DFT results

HSE06 hybrid DFT gives V_O near the HfO2/GaN(0001) interface (1.5 Å into the amorphous HfO2 from interface 2, the N face, (000-1), of GaN against HfO2, at a site bonded to 3 Hf, Fermi level at the VBM of GaN, against O2 molecules) (remark: one site in one model; a nearby site is lower; a lower state of another sort isn't counted; the defect moves or rebonds away from this site; a lower structure may be missing; not checked against measurements) an E^f (q = +2) of 3.41 eV.

RPBE//rev-vdW-DF2 predicts that SiHI2 adsorption on the Ru/Si-terminated CsCl-type RuSi(110) surface bearing 5.1 I per nm² (0.97 nm² cell) (remark: the same calculation in rev-vdW-DF2 missed its lab check on clean surfaces) has a formation energy relative to HI(g), SiH4(g) and H2(g) of -0.22 eV and an adsorption energy penalty vs. the clean surface (positive = weaker binding) of 1.93 eV.